First-principles data

compound, symmetry, system, method, calculated lowest direct bandgap [eV]
InAl5As3Bi3, P3m1, on the lattice of InAl5As3Sb3, revM11, 4.457